gaseous Hf(NHtBu)(OMe)3, name: (tert-butylamido)trimethoxohafnium by ωB97X-D3(BJ) → Hf–N interatomic distance 2.052 Å, distance from the Hf centre to the nearest ligand O atom 1.929 Å, maximum centre-to-ligand Hf–O distance 1.939 Å, smallest N–Hf–O bond angle 104 deg, maximum N-Hf-O angle 111 deg, smallest O–Hf–O bond angle 109 deg
second intermediate in the aqueous cleavage of the Hf-N bond of HfF3-NH2 (a cluster model of the oxidised surface of a nitride of Hf) by H2O2 (keeping its O-O bond), 3 further explicit waters, etchant at 1 mol/L, a path on which the metal first binds the new group; at this point: with the bond whole and a new group other than water on the metal by B3LYP-D4/C-PCM → Hf–N distance to the leaving group 2.371 Å
the gas-phase protolysis HfI4 + (CH3)2NNH2 → Hf(CH3N(CH3)NH)I3 + HI by ωB97X-D3(BJ) → Hf-N distance (new bond, first product) 1.99 Å, first-product Mayer bond order for the newly created Hf–N bond 1.45, first product's Hirshfeld charge on hafnium 0.46 e, distance between the newly bonded H and I atoms in the second product 1.61 Å, Mayer bond order of the new H-I bond in the second product 0.99